Crystal & Space group & Case & Theory & Remark & Result \\
\hline
monoclinic ScBi$_3$As$_4$O$_{16}$ & P2, #3 & - & HISS & - & volume 12.3 A^3/atom \\
rhombohedral ordered Hg$_{0.75}$Zn$_{0.25}$Se$_{0.75}$Te$_{0.25}$ & R3m, #160 & - & PBEsol & - & computed bandgap 0.00 eV \\
monoclinic BaSr$_5$S$_2$Se$_4$ & C2/m, #12 & - & r2SCAN+D3(BJ)+SOC & - & E$_f$ -2.45 eV per atom \\
InSe & C2/m & +1.5% biaxial strain in the (100) plane, other dimensions held & PET-MAD-S 1.6+D3(BJ) (machine-learned potential) & doubtful: it relaxed to a cell whose proportions differ from the given one's by over 8% & lowest zone-centre optic mode frequency (negative when imaginary) 59.88 cm⁻¹ \\